First-principles data

C7H4O6Ru (space group P21/c)
functional: r²SCAN+rVV10
per-atom electron population of the occupied O(2p) states: 4.5
oxygen 2p band centre (filled states only, valence band top at zero): -5.66 eV

Mg5PdCu4 (space group P4/mmm)
functional: r2SCAN meta-GGA
per-atom electron population of the occupied Pd(4d) states: 9.7
occupied Pd 4d band centre relative to EF: -3.23 eV
per-atom electron population of the occupied Cu(3d) states: 9.9
occupied Cu 3d band centre relative to EF: -3.15 eV

K6FeS4 (space group No. 186)
functional: r²SCAN+rVV10
per-atom electron population of the occupied K(3p) states: 6.0
potassium 3p band centre (filled states only, valence band top at zero): -15.16 eV
per-atom electron population of the occupied Fe(3d) states: 6.4
iron 3d band centre (filled states only, valence band top at zero): -3.31 eV
per-atom electron population of the occupied S(3p) states: 5.3
sulfur 3p band centre (filled states only, valence band top at zero): -2.87 eV

KTl2Rh3F12 (space group No. 166)
functional: r2SCAN meta-GGA
per-atom electron population of the occupied Rh(4d) states: 7.1
rhodium 4d band centre (filled states only, valence band top at zero): -2.08 eV
per-atom electron population of the occupied F(2p) states: 5.6
fluorine 2p band centre (filled states only, valence band top at zero): -4.44 eV

V2Fe3 (space group No. 139)
functional: r2SCAN meta-GGA
per-atom electron population of the occupied V(3d) states: 3.9
occupied V 3d band centre relative to EF: -2.40 eV
per-atom electron population of the occupied Fe(3d) states: 6.7
occupied Fe 3d band centre relative to EF: -2.96 eV

C14H14CdN2O5 (space group No. 2)
functional: r²SCAN+rVV10
per-atom electron population of the occupied N(2p) states: 3.5
nitrogen 2p band centre (filled states only, valence band top at zero): -3.75 eV
per-atom electron population of the occupied H(1s) states: 0.6
hydrogen 1s band centre (filled states only, valence band top at zero): -5.00 eV
per-atom electron population of the occupied Cd(4d) states: 10
cadmium 4d band centre (filled states only, valence band top at zero): -5.98 eV

rock-salt LaAs (space group Fm-3m)
functional: r²SCAN+rVV10
per-atom electron population of the occupied La(5d) states: 1.9
per-atom electron population of the occupied La(4f) states: 0.2
occupied La 4f band centre relative to EF: -1.15 eV
per-atom electron population of the occupied As(4s) states: 1.6
occupied As 4s band centre relative to EF: -9.53 eV
per-atom electron population of the occupied As(4p) states: 3.9

YRhAgIn (space group No. 216)
functional: r2SCAN meta-GGA
per-atom electron population of the occupied Y(4d) states: 2.1
occupied Y 4d band centre relative to EF: -2.59 eV
per-atom electron population of the occupied Rh(4d) states: 8.5
occupied Rh 4d band centre relative to EF: -1.97 eV
per-atom electron population of the occupied Ag(4d) states: 9.7
occupied Ag 4d band centre relative to EF: -5.50 eV

Y6Ge2Te3Se (space group No. 12)
functional: r²SCAN+rVV10
per-atom electron population of the occupied Y(4d) states: 2.0
occupied Y 4d band centre relative to EF: -3.16 eV
per-atom electron population of the occupied Ge(4s) states: 1.3
occupied Ge 4s band centre relative to EF: -8.43 eV
per-atom electron population of the occupied Ge(4p) states: 3.3
occupied Ge 4p band centre relative to EF: -1.98 eV

AgGaAl2 (space group No. 166)
functional: r2SCAN meta-GGA
per-atom electron population of the occupied Al(3p) states: 2.1
occupied Al 3p band centre relative to EF: -4.44 eV

SrLa3MgAlO8 (space group No. 38)
functional: r2SCAN meta-GGA
per-atom electron population of the occupied La(5d) states: 1.2
lanthanum 5d band centre (filled states only, valence band top at zero): -2.16 eV
per-atom electron population of the occupied La(4f) states: 0.2
lanthanum 4f band centre (filled states only, valence band top at zero): -1.37 eV
per-atom electron population of the occupied Al(3p) states: 0.6
aluminum 3p band centre (filled states only, valence band top at zero): -3.20 eV

Hf2WB6 (space group No. 191)
functional: r2SCAN meta-GGA
per-atom electron population of the occupied Hf(5d) states: 3.1
occupied Hf 5d band centre relative to EF: -4.86 eV
per-atom electron population of the occupied W(5d) states: 4.8
occupied W 5d band centre relative to EF: -4.15 eV
per-atom electron population of the occupied B(2p) states: 2.5
occupied B 2p band centre relative to EF: -6.11 eV

Te2SeO7 (space group Pmn21)
functional: r²SCAN+rVV10
per-atom electron population of the occupied O(2p) states: 4.9
oxygen 2p band centre (filled states only, valence band top at zero): -3.05 eV

VZnSn4 (space group P4/mcc)
functional: r2SCAN meta-GGA
per-atom electron population of the occupied Sn(5p) states: 2.6
occupied Sn 5p band centre relative to EF: -3.27 eV

Ba5Nb3O3F20 (space group No. 176)
functional: r2SCAN meta-GGA
per-atom electron population of the occupied F(2p) states: 5.6
fluorine 2p band centre (filled states only, valence band top at zero): -1.90 eV

PbYAgS3 (space group C2/m)
functional: r2SCAN meta-GGA
per-atom electron population of the occupied Ag(4d) states: 9.8
silver 4d band centre (filled states only, valence band top at zero): -3.44 eV
per-atom electron population of the occupied Pb(6s) states: 2.0
lead 6s band centre (filled states only, valence band top at zero): -7.38 eV
per-atom electron population of the occupied Pb(6p) states: 1.4
per-atom electron population of the occupied Y(4d) states: 1.8

Hf4NiIr (space group No. 97)
functional: r2SCAN meta-GGA
per-atom electron population of the occupied Hf(5d) states: 3.0
occupied Hf 5d band centre relative to EF: -1.95 eV
per-atom electron population of the occupied Ni(3d) states: 8.8
occupied Ni 3d band centre relative to EF: -2.34 eV
per-atom electron population of the occupied Ir(5d) states: 7.9
occupied Ir 5d band centre relative to EF: -3.67 eV

LaScPt2Cu (space group No. 119)
functional: r2SCAN meta-GGA
per-atom electron population of the occupied La(5d) states: 2.1
occupied La 5d band centre relative to EF: -2.88 eV
per-atom electron population of the occupied La(4f) states: 0.2
occupied La 4f band centre relative to EF: -2.54 eV
per-atom electron population of the occupied Sc(3d) states: 1.7
occupied Sc 3d band centre relative to EF: -2.77 eV

SrCa2CoF8 (space group No. 10)
functional: r²SCAN+U
per-atom electron population of the occupied Co(3d) states: 7.1
cobalt 3d band centre (filled states only, valence band top at zero): -1.92 eV
per-atom electron population of the occupied F(2p) states: 5.8
fluorine 2p band centre (filled states only, valence band top at zero): -2.72 eV

CoRu (space group No. 51)
functional: r2SCAN meta-GGA
per-atom electron population of the occupied Co(3d) states: 7.7
occupied Co 3d band centre relative to EF: -2.63 eV
per-atom electron population of the occupied Ru(4d) states: 7.3
occupied Ru 4d band centre relative to EF: -3.28 eV

LaIrIn2Te (space group No. 123)
functional: r²SCAN+rVV10
per-atom electron population of the occupied La(5d) states: 2.0
occupied La 5d band centre relative to EF: -3.10 eV
per-atom electron population of the occupied La(4f) states: 0.3
occupied La 4f band centre relative to EF: -1.96 eV
per-atom electron population of the occupied Ir(5d) states: 8.0
occupied Ir 5d band centre relative to EF: -2.91 eV

HPTeO5 (space group No. 2)
functional: r2SCAN meta-GGA
per-atom electron population of the occupied Te(5p) states: 1.7
tellurium 5p band centre (filled states only, valence band top at zero): -7.26 eV
per-atom electron population of the occupied O(2p) states: 4.9
oxygen 2p band centre (filled states only, valence band top at zero): -4.54 eV

SrNi4SbAs2 (space group No. 123)
functional: r2SCAN meta-GGA
per-atom electron population of the occupied As(4s) states: 1.7
occupied As 4s band centre relative to EF: -11.70 eV
per-atom electron population of the occupied As(4p) states: 4.2
occupied As 4p band centre relative to EF: -3.74 eV

Sc3RhPtGa3Ge (space group P-6)
functional: r2SCAN meta-GGA
per-atom electron population of the occupied Ge(4p) states: 3.2
occupied Ge 4p band centre relative to EF: -2.86 eV

RbBaHgBr5 (space group C2/c)
functional: r²SCAN+rVV10
per-atom electron population of the occupied Rb(4p) states: 6.0
rubidium 4p band centre (filled states only, valence band top at zero): -9.06 eV
per-atom electron population of the occupied Ba(5p) states: 6.0
barium 5p band centre (filled states only, valence band top at zero): -11.02 eV
per-atom electron population of the occupied Hg(5d) states: 10
mercury 5d band centre (filled states only, valence band top at zero): -5.30 eV

PbCoHBP2O9 (space group No. 2)
functional: r²SCAN+U
per-atom electron population of the occupied Pb(6s) states: 1.9
lead 6s band centre (filled states only, valence band top at zero): -5.57 eV
per-atom electron population of the occupied Pb(6p) states: 0.8
lead 6p band centre (filled states only, valence band top at zero): -4.04 eV
per-atom electron population of the occupied Co(3d) states: 7.2
cobalt 3d band centre (filled states only, valence band top at zero): -2.18 eV

Rh2ZrIn (space group No. 139)
functional: r2SCAN meta-GGA
per-atom electron population of the occupied In(5p) states: 2.2
occupied In 5p band centre relative to EF: -3.48 eV

Cs2SrHg2I6 (space group No. 12)
functional: r²SCAN+rVV10
per-atom electron population of the occupied Cs(5p) states: 6.0
cesium 5p band centre (filled states only, valence band top at zero): -8.04 eV
per-atom electron population of the occupied Hg(5d) states: 10
mercury 5d band centre (filled states only, valence band top at zero): -6.25 eV
per-atom electron population of the occupied I(5p) states: 5.7
iodine 5p band centre (filled states only, valence band top at zero): -1.68 eV

Np2O2BrCl (space group No. 99)
functional: r²SCAN+U
per-atom electron population of the occupied Br(4p) states: 5.3
bromine 4p band centre (filled states only, valence band top at zero): -4.37 eV
per-atom electron population of the occupied Cl(3p) states: 5.4
chlorine 3p band centre (filled states only, valence band top at zero): -4.69 eV

LaNi3PtB (space group P6/mmm)
functional: r2SCAN meta-GGA
per-atom electron population of the occupied Pt(5d) states: 9.0
occupied Pt 5d band centre relative to EF: -3.17 eV
per-atom electron population of the occupied B(2p) states: 2.7
occupied B 2p band centre relative to EF: -4.30 eV

PtRhO2 (space group No. 166)
functional: r2SCAN meta-GGA
per-atom electron population of the occupied Pt(5d) states: 8.6
occupied Pt 5d band centre relative to EF: -2.68 eV
per-atom electron population of the occupied Rh(4d) states: 7.3
occupied Rh 4d band centre relative to EF: -2.98 eV
per-atom electron population of the occupied O(2p) states: 4.9
occupied O 2p band centre relative to EF: -6.13 eV

Ac2MnIrO8 (space group P-1)
functional: r²SCAN+U
per-atom electron population of the occupied Ir(5d) states: 6.1
iridium 5d band centre (filled states only, valence band top at zero): -4.74 eV
per-atom electron population of the occupied O(2p) states: 4.7
oxygen 2p band centre (filled states only, valence band top at zero): -2.99 eV